Calculated properties

Formula & Method & Remark & Log10 of the desorption rate constant in s⁻¹ (200 °C) & Log10 of the desorption rate constant in s⁻¹ (300 °C) & Log10 of the desorption rate constant in s⁻¹ (400 °C) \\
\hline
HF* on Al/Cu-terminated θ-CuAl$_{2}$(101) & detailed balance with unit sticking on rev-vdW-DF2 & this method missed its lab check on binding energies & 11.5 & 11.9 & 12.2 \\
H$_{2}$O on the Al-terminated (100) surface of NiAl & detailed balance with unit sticking on optB88-vdW//rev-vdW-DF2 & the same calculation in rev-vdW-DF2 missed its lab check on binding energies & 6.7 & 8.2 & 9.2 \\
HCOOH on the (100) surface of rhodium & detailed balance with unit sticking on optB88-vdW//rev-vdW-DF2 & the same calculation in rev-vdW-DF2 missed its lab check on binding energies & 7.8 & 9.2 & 10.1 \\
CO2 adsorbed on Al/Cu-terminated η2-CuAl(001) (axes b < c < a) & detailed balance with unit sticking on rev-vdW-DF2 & this method missed its lab check on binding energies & 0.3 & 3.1 & 5.1 \\